amorphous ternary In-La-O oxide, In:La = 5:1 by atom count by DD-PBE0 (remark: a learned potential made the glass; not checked against measurements; larger cells give narrower gaps) -> calculated Eg with tail states 3.13 eV